PBEsol gives orthorhombic ordered Cd0.6Mg0.4Se in Imm2 a calculated min. direct gap of 1.095 eV.
As measured, unstrained Bi2O3 (β, tetragonal, P-421c) has a band gap of 2.58 eV. MS1 gives Bi2O3 in P31c (-3.6% biaxial strain in the (0001) plane) a calculated min. direct gap of 1.499 eV.